DFT results

tetragonal CuGaRbAs₂ [P-4m2], under 6 GPa pressure / rSCAN (remark: doubtful) / density of states within about 0.2 eV of the Fermi energy 0.183 states/eV per atom
tetragonal SnOS [P4/nmm] / LDA / density of states within about 0.2 eV of the Fermi energy 0.466 states/eV per atom